Computed values

HSEsol gives a (11$\bar{2}$0)-oriented surface of W$_{2}$MoCrN$_{4}$ (tungsten molybdenum chromium nitride) (P$\bar{6}$m2) (film thickness 7.0 Å) a D(E) averaged from about 0.2 eV below to about 0.2 eV above E$_{F}$ of 0.264 states/eV per atom.